TiW2B4 in Immm, interstitial O; r²SCAN; interstitial oxygen binding energy: -1.16 eV; effective volume of one added oxygen atom: 12.1 Å³; change in total cell magnetisation on addition of one oxygen atom: 0.00 μB
InAu<sub>4</sub>CsS<sub>4</sub> in P4<sub>2</sub>/nmc, tetragonal; r2SCAN+rVV10; crystal density: 6.69 g cm⁻³; decomposition energy (negative if stable): 64 meV atom⁻¹; E<sub>coh</sub> per atom: 3.55 eV atom⁻¹
RbGeBr<sub>3</sub> in R3c, rhombohedral; r2SCAN+rVV10; E<sub>form</sub>: -1.17 eV atom⁻¹
TaNaTe<sub>2</sub> in P2<sub>1</sub>/m, monoclinic; r2SCAN+rVV10; crystal density: 7.65 g cm⁻³; decomposition energy (negative if stable): 45 meV atom⁻¹; E<sub>coh</sub> per atom: 4.25 eV atom⁻¹; DOS(E<sub>F</sub>): 0.22 per eV per atom
CsSiHS in P21/m, (11-1) surface; r2SCAN+rVV10; surface energy per unit area: 0.35 J/m²
Be<sub>12</sub>HgS<sub>13</sub> in R3, rhombohedral; HSE06; E<sub>form</sub>: -1.09 eV atom⁻¹
MnF<sub>2</sub> in P-3m1, trigonal; r2SCAN+rVV10; calculated energy gap: 2.60 eV [experiment: MnF2 (rutile, P42/mnm): band gap 9.0 eV]
YCuAs2 in P4/nmm, (102) surface; RPBE; RPBE adsorption energy of H: -0.12 eV; RPBE adsorption energy of N: 0.69 eV; RPBE adsorption energy difference E<sub>ads</sub>(H) − E<sub>ads</sub>(N): -0.81 eV
Si-doped AlGaN (90% Al, [Si] = 10^17.6 cm⁻³) grown at 1300 °C with Δμ(N) = −0.18 eV; our DFT code (r2SCAN, Freysoldt); base-10 logarithm of the conduction-band electron density in cm⁻³: 17.13; donor supersaturation: -0.0965 eV
BeAl2S4 in Fd-3m; r2SCAN+rVV10; E<sub>form</sub>: -1.25 eV atom⁻¹
GaAs with 40% AlAs, doped with 10^17.6 cm⁻³ Be, grown at 600 °C with anion share 0.5; VASP (PBEsol with hybrid band edges); log10 of the p-type carrier density in 1/cm³: 17.52; μ − μ<sub>sat</sub>: -0.425 eV
GaPbSrF<sub>7</sub> in C2/m, monoclinic; r²SCAN; crystal density: 5.60 g cm⁻³; decomposition energy (negative if stable): -1 meV atom⁻¹; E<sub>coh</sub> per atom: 4.59 eV atom⁻¹
TaON in Pnma, (010) surface; r²SCAN; surface energy per unit area: 0.81 J/m²
PbBa in Cmcm, orthorhombic; PBE; volume per atom: 42.5 Å³ per atom
AlBe<sub>4</sub>Ni in F-43m, cubic; BEEF-vdW; volume per atom: 9.2 Å³ per atom
GaScN<sub>2</sub> in R3m, rhombohedral; HSE06+D3; volume per atom: 11.4 Å³ per atom